ordered Mg$_{0.4}$Zn$_{0.6}$S$_{0.2}$Se$_{0.8}$ (R3m) was studied in DFT (PBEsol), where its formation enthalpy equals -0.91 eV per atom. Mg3Cd3Se5Te (P3m1) was studied in HSE06 hybrid DFT (remark: doubtful: it includes the strain energy of another functional's geometry), where its formation enthalpy equals -1.04 eV per atom. TaC (tantalum carbide) (Cmcm) was studied in r2SCAN meta-GGA, where its formation enthalpy equals -0.36 eV per atom. In the lab, TaC (Fm-3m) shows a formation enthalpy of -34.3 kcal/mol (298 K). Within WC, LaBiO$_{2}$Te (P2$_{1}$/m) (remark: doubtful: it includes the strain energy of another functional's geometry) is found to have a formation enthalpy of -1.93 eV per atom. Within r2SCAN meta-GGA, Sr$_{2}$SnH$_{8}$ (C2/m) is found to have a formation enthalpy of -0.18 eV per atom. Ti$_{5}$Sn (Cmmm) was studied in r2SCAN meta-GGA, where its formation enthalpy equals -0.21 eV per atom. Within DFT (PBEsol), Pd$_{2}$AgCu$_{3}$ (I4/mmm) is found to have a formation enthalpy of -0.07 eV per atom. Within HSE06 hybrid DFT, ordered Zr$_{1.5}$Ti$_{1.5}$Ga (P$\bar{6}$m2) (remark: doubtful: it includes the strain energy of another functional's geometry) is found to have a formation enthalpy of -0.27 eV per atom.